DFT results

Crystal, Space group, Theory, Remark, CBM effective mass [m0]
SiGe9, I-4m2, r²SCAN+rVV10, doubtful, 0.14
Al2Ga3P4Sb, R3m, DFT-HSE06, -, 0.37